- α-cristobalite SiO₂(101) surface with 4.9 single silanol groups per nm², band of the O-H stretch of OH bonded to Si (one mode per cell) at the reacting site after the step O-HfCl3* + H2 → O-HfHCl2* + HCl (earlier: HfCl4 binds at O-H and loses Cl as HCl), 1.6 nm² cell: rev-vdW-DF2 (remark: not checked against measurements; the product may have lower forms) per-cell infrared absorption intensity for light polarized normal to the surface 53 km/mol